DFT results

CuRuTi2 (P4/mmm) by DFT-PBEsol -> energy of formation -0.40 eV/atom
Nb3Mn8Zn (P3m1) by PET-OMat-S (machine-learned potential) -> volume 12.9 Å³/atom
Ba3ZnAs2O (P4/mmm), at a pressure of 1 GPa by DFT-r2SCAN -> lattice constant a 4.614 Å, lattice constant c 10.64 Å, density 4.716 g/cm³, mean distance to the nearest neighbour 2.521 Å, shortest distance from As to its first shell of neighbours 2.264 Å, longest distance from As to its first shell of neighbours 2.264 Å
ordered CuBS1.5Se0.5 (P1) by DFT-HSE06 -> energy relative to the C2 order with 50% unlike pairs 3.200 meV/atom